First-principles data

amorphous InGaZnO₄ generated with a cooling rate of 3 K/ps, O atom (bonded to 2 In and 2 Ga; 2.61 Å from the defect) at an O vacancy (charge 0; the missing O was bonded to 1 In and 2 Ga; nearest metals Ga at 1.7 Å, In at 1.9 Å, Ga at 2.4 Å, In at 3.3 Å and Ga at 3.4 Å) by r²SCAN (remark: such values missed their lab check; a learned potential made the glass) -> C_Q(¹⁷O) -4.19 MHz, η (EFG) 0.57